Simulation summary

Sr4YbF10 in I4/mmm
functional: DFT (r2SCAN)
interband absorption onset energy: 9.82 eV
solar absorptance at zero transmittance: 96 %
T_vis of a 10 nm film: 97 %
hyperbolic bandwidth: 0.00 eV
average interband ε₂ between 800 and 2500 nm: 0.15

K₂Ag₂TeSe₄ in C2/m, No. 12
functional: r2SCAN+rVV10
interband absorption onset energy: 1.04 eV
solar absorptance at zero transmittance: 62 %
T_vis of a 10 nm film: 27 %
hyperbolic bandwidth: 0.00 eV
average interband ε₂ between 800 and 2500 nm: 1.4

Ag₄BrF₃ in Cmmm, No. 65
functional: DFT (r2SCAN)
interband absorption onset energy: 2.29 eV
solar absorptance at zero transmittance: 84 %
T_vis of a 10 nm film: 85 %
hyperbolic bandwidth: 0.00 eV
average interband ε₂ between 800 and 2500 nm: 0.15

YGaTe₂ in R3̄m, No. 166
functional: r2SCAN+rVV10
interband absorption onset energy: 1.78 eV
solar absorptance at zero transmittance: 62 %
T_vis of a 10 nm film: 38 %
hyperbolic bandwidth: 0.00 eV
average interband ε₂ between 800 and 2500 nm: 0.08

Rb2PdI6 in Fm-3m
functional: r2SCAN+rVV10
interband absorption onset energy: 0.63 eV
LSPR quality factor −ε′/ε″ (λ = 633 nm): 0.23
solar absorptance at zero transmittance: 71 %
T_vis of a 10 nm film: 85 %
average interband ε₂ between 800 and 2500 nm: 7.4

skutterudite cobalt triphosphide
functional: DFT (r2SCAN)
interband absorption onset energy: 1.57 eV
solar absorptance at zero transmittance: 57 %
T_vis of a 10 nm film: 27 %
average interband ε₂ between 800 and 2500 nm: 0.40

Li₃ErSb₂ in P3̄m1, No. 164
functional: DFT (r2SCAN)
interband absorption onset energy: 1.20 eV
solar absorptance at zero transmittance: 60 %
T_vis of a 10 nm film: 30 %
hyperbolic bandwidth: 0.00 eV
average interband ε₂ between 800 and 2500 nm: 1.6

Ga₂GeTe₄ in I4̄2m, No. 121
functional: r2SCAN+rVV10
interband absorption onset energy: 0.85 eV
solar absorptance at zero transmittance: 64 %
T_vis of a 10 nm film: 43 %
hyperbolic bandwidth: 0.00 eV
average interband ε₂ between 800 and 2500 nm: 4.4

EuCuO₂ in R3̄m, No. 166
functional: r2SCAN+U
interband absorption onset energy: 0.65 eV
solar absorptance at zero transmittance: 83 %
T_vis of a 10 nm film: 92 %
hyperbolic bandwidth: 0.00 eV
average interband ε₂ between 800 and 2500 nm: 2.8

SrZn₂Sb₂ in P3̄m1, No. 164
functional: r2SCAN+rVV10
interband absorption onset energy: 1.09 eV
solar absorptance at zero transmittance: 59 %
T_vis of a 10 nm film: 28 %
hyperbolic bandwidth: 0.00 eV
average interband ε₂ between 800 and 2500 nm: 1.3

SrGa₂Sb₂ in R3̄m, No. 166
functional: r2SCAN+rVV10
interband absorption onset energy: 0.42 eV
solar absorptance at zero transmittance: 58 %
T_vis of a 10 nm film: 26 %
hyperbolic bandwidth: 0.00 eV
average interband ε₂ between 800 and 2500 nm: 2.6

K₃Ag₂SnCl₉ in P3̄m1, No. 164
functional: r2SCAN+rVV10
interband absorption onset energy: 1.24 eV
solar absorptance at zero transmittance: 87 %
T_vis of a 10 nm film: 85 %
hyperbolic bandwidth: 0.00 eV
average interband ε₂ between 800 and 2500 nm: 0.95

In5P3Te3 in Pmm2
functional: r2SCAN+rVV10
interband absorption onset energy: 1.16 eV
solar absorptance at zero transmittance: 67 %
T_vis of a 10 nm film: 48 %
hyperbolic bandwidth: 0.00 eV
average interband ε₂ between 800 and 2500 nm: 0.84

NiS2 in P21/c
functional: r2SCAN+rVV10
interband absorption onset energy: 0.77 eV
solar absorptance at zero transmittance: 61 %
T_vis of a 10 nm film: 37 %
hyperbolic bandwidth: 0.00 eV
average interband ε₂ between 800 and 2500 nm: 7.3

Ag6SiO4(SeO4) in I41/amd
functional: DFT (r2SCAN)
interband absorption onset energy: 1.35 eV
solar absorptance at zero transmittance: 82 %
T_vis of a 10 nm film: 80 %
hyperbolic bandwidth: 0.00 eV
average interband ε₂ between 800 and 2500 nm: 0.45

NiSi₃P₂ in P1, No. 1
functional: DFT (r2SCAN)
interband absorption onset energy: 0.79 eV
solar absorptance at zero transmittance: 53 %
T_vis of a 10 nm film: 21 %
hyperbolic bandwidth: 0.00 eV
average interband ε₂ between 800 and 2500 nm: 6.4